Calculated properties

PET-OMat-S (machine-learned potential) predicts that CaAg2GeS3Se (space group P2_1) has a heat of formation of -0.7 eV atom⁻¹.
DFT (r2SCAN) gives InGa4P2N2Sb (space group Cm) (at a pressure of 2.5 GPa) an average volume per atom of 18 Å^3/atom.
PET-OMAD-S (machine-learned potential) predicts that YBiO2Se (space group Cmcm) (biaxially strained by +1.2% in the (100) plane) has a total energy per atom referenced to zero strain of 2.477 meV/atom and a half-trace of the in-plane stress tensor (compression negative) of 1.774 GPa.
DFT (r2SCAN) predicts that Tl3Ga5C6 (space group Pm) has a density of states N(E) averaged over approximately E_F ± 0.4 eV of 0.144 states/eV per atom.
DFT (r2SCAN) predicts that TiMnCoGa (space group F-43m) (-2.4% (001) biaxial strain, out-of-plane dimension fixed) (remark: doubtful) has a density of states N(E) averaged over approximately E_F ± 0.2 eV of 0.965 states/eV per atom, a mean carrier speed at the Fermi energy of 2.121 10⁵ m/s, a spin polarisation near the Fermi level of -43.09 %, a maximum spin magnetic moment on a single atom of 3.275 μB, a total energy per atom referenced to zero strain of 15.98 meV/atom and a half-trace of the in-plane stress tensor (compression negative) of -7.121 GPa.
DFT (r2SCAN) predicts that ordered Hf0.8Zr0.2Co (space group P4/mmm) has an average volume per atom of 16 Å^3/atom.
DFT (r2SCAN) gives NiAg3 (space group P6_3/mmc) an average volume per atom of 16 Å^3/atom.
DFT (r2SCAN) gives NaLiB2C2 (space group P-6m2) (ε_[0001] = +2%, uniaxial) an electron effective mass of 0.37 m_0.